First-principles data

formula; functional; remark; ΔEm ([1-10]) [eV]; ΔEm ([22-1]) [eV]; excess migration barrier over bulk for the easiest direction [eV]; migration barrier in the easiest direction minus the bulk's, plus the segregation energy [eV]
diffusion of the pair of substitutional Sb and a vacancy on Si sites along the (114)[1-10] symmetric tilt grain boundary in C11b WSi2; RPBE; not checked against measurements; 2.81; 3.53; 1.83; -0.88